r2SCAN meta-GGA gives IrPtSi2 (Pmc21) a shortest Ir–Si bond length of 2.39 Å and a shortest Pt–Si bond length of 2.43 Å.
r²SCAN+U gives MgV4Sb2(PO4)6 (C2) a shortest P–O bond length of 1.48 Å, a shortest V–O bond length of 1.88 Å, a shortest Mg–O bond length of 2.13 Å and a shortest Sb–O bond length of 2.13 Å.
r²SCAN+U+rVV10 gives HgMn2SnCl8 (P2/m) a shortest Mn–Cl bond length of 2.54 Å, a shortest Hg–Cl bond length of 2.65 Å and a shortest Sn–Cl bond length of 2.79 Å.
r2SCAN meta-GGA gives Rb3K2TlF6 (C2/m) a shortest K–F bond length of 2.69 Å, a shortest Rb–F bond length of 2.76 Å and a shortest Tl–F bond length of 2.77 Å.
r2SCAN meta-GGA gives YbRh(CO3)2 (P-1) a shortest C–O bond length of 1.27 Å, a shortest Rh–O bond length of 2.20 Å and a shortest Yb–O bond length of 2.29 Å.
r2SCAN meta-GGA gives MgCr4S8 (R3m) a shortest Cr–S bond length of 2.38 Å and a shortest Mg–S bond length of 2.52 Å.
r²SCAN+rVV10 predicts that Ag2CuSbTe4 (I-42m) has a shortest Cu–Te bond length of 2.56 Å, a shortest Ag–Te bond length of 2.74 Å and a shortest Sb–Te bond length of 2.84 Å.
r2SCAN meta-GGA gives BaAg4Se3 (Cmcm) a shortest Ag–Se bond length of 2.60 Å and a shortest Ba–Se bond length of 3.38 Å.
r2SCAN meta-GGA gives BaCdGa4O8 (Imm2) a shortest Ga–O bond length of 1.83 Å, a shortest Cd–O bond length of 2.35 Å and a shortest Ba–O bond length of 2.75 Å.
r2SCAN meta-GGA gives Ca6IrZn2 (P21/c) a shortest Ca–Ir bond length of 2.74 Å and a shortest Ca–Zn bond length of 3.13 Å.
r2SCAN meta-GGA predicts that CsCa(NO2)3 (R3) has a shortest N–O bond length of 1.25 Å, a shortest Ca–O bond length of 2.51 Å and a shortest Cs–O bond length of 3.17 Å.
r2SCAN meta-GGA gives Sc6Ni2Ru (Immm) a nearest-neighbour Ni–Ni distance of 2.19 Å, a shortest Sc–Ni bond length of 2.52 Å and a shortest Sc–Ru bond length of 2.64 Å.
r2SCAN meta-GGA predicts that TiTaMo (Cm) has a nearest-neighbour Mo–Mo distance of 2.68 Å, a shortest Ta–Mo bond length of 2.70 Å and a shortest Ti–Mo bond length of 2.70 Å.
r2SCAN meta-GGA predicts that ScPt2Ge (P63/mmc) has a shortest Pt–Ge bond length of 2.57 Å and a shortest Sc–Pt bond length of 2.83 Å.
r2SCAN meta-GGA predicts that Ti2NbAlC (P4/mmm) has a shortest Ti–C bond length of 2.05 Å, a shortest Nb–C bond length of 2.20 Å and a shortest Nb–Al bond length of 2.90 Å.
r2SCAN meta-GGA gives YHfIn6 (P4/mmm) a shortest Hf–In bond length of 3.15 Å, a nearest-neighbour In–In distance of 3.15 Å and a shortest Y–In bond length of 3.22 Å.
r²SCAN+rVV10 predicts that PrPdI (P-3m1) has a nearest-neighbour Pd–Pd distance of 2.62 Å, a shortest Pr–Pd bond length of 2.98 Å and a shortest Pr–I bond length of 3.30 Å.
r2SCAN meta-GGA predicts that Ni2Zn3 (P4/mmm) has a shortest Ni–Zn bond length of 2.47 Å and a nearest-neighbour Zn–Zn distance of 2.64 Å.
r2SCAN meta-GGA gives Ba14SrPt (Amm2) a shortest Ba–Pt bond length of 3.30 Å, a nearest-neighbour Ba–Ba distance of 3.94 Å and a shortest Ba–Sr bond length of 4.19 Å.
r²SCAN+U gives Rb2Np3RuO12 (P-1) a shortest Ru–O bond length of 1.90 Å, a shortest Np–O bond length of 1.95 Å and a shortest Rb–O bond length of 3.22 Å.
r2SCAN meta-GGA gives Y2IrPtIn4 (Amm2) a shortest Ir–In bond length of 2.74 Å, a shortest Pt–In bond length of 2.76 Å, a shortest Y–Pt bond length of 2.99 Å and a shortest Y–Ir bond length of 3.00 Å.
r2SCAN meta-GGA predicts that K3Ra2AmO6 (C2/m) has a shortest Am–O bond length of 2.17 Å, a shortest K–O bond length of 2.68 Å and a shortest Ra–O bond length of 2.75 Å.
r2SCAN meta-GGA gives LaRhPdSnSb (P4/nmm) a shortest Pd–Sb bond length of 2.61 Å, a shortest Rh–Sb bond length of 2.64 Å, a shortest Pd–Sn bond length of 2.70 Å and a shortest La–Sb bond length of 3.40 Å.
r²SCAN+rVV10 gives CsKNa2S2 (P4mm) a shortest Na–S bond length of 2.80 Å, a shortest Cs–S bond length of 3.37 Å and a shortest K–S bond length of 3.46 Å.